Simulation summary

Task: estimate the DFT (PBE) result for Ba₂CaHf₃O₉ (#38) (+2.4% axial strain in the [100] direction) (remark: doubtful).
Answer: hole conductivity effective mass (directional harmonic mean) 1.335 m_e